[DFT (LDA)] Al2SeS, sheet, +2% biaxial strain in its plane: harmonic average of the effective mass of holes over crystal directions = 2.381 m0, E_strain = 6.674 meV/atom, avg. in-plane σ2D (tension > 0) = 1.950 N/m
[non-SCC DFTB+LJ (tight binding)] hexagonal boron nitride, +1% biaxial strain parallel to (0001), zero out-of-plane strain: calculated band gap = 3.4 eV; vs expt.: unstrained BN (hexagonal, P63/mmc): band gap 6.4 eV (approximate)
[SevenNet-l3i5 (machine-learned potential)] SrCaZr2O6 (space group #25) (remark: without LO-TO splitting): top zone-centre optical mode = 728 cm⁻¹
[DFT-PBE] Li2Co3NbO8 (space group #166), -3% uniaxial deformation along [1-100]: E_strain = 5.181 meV/atom, stress along the uniaxial loading direction (positive for tension) = -5.332 GPa
[DFT-PBEsol] α-TeO2 (space group P41212), -2.4% uniaxial strain along [110] (remark: doubtful): average nearest-neighbor distance = 1.921 Å, minimum distance from O to its nearest neighbors = 1.920 Å
[DFT-PBEsol] HfZrVSe6 (space group #156): DOS within ~0.2 eV of EF = 0.511 states/eV per atom, near-EF spin polarization = 39.59 %, largest atomic spin magnetic moment = 1.766 Bohr magnetons
[DFT (LDA)] GeCrTe3, sheet: largest atomic spin magnetic moment = 2.839 Bohr magnetons
[DFT-PBEsol] SbTe4 (space group #124): average volume per atom = 31 Å³ per atom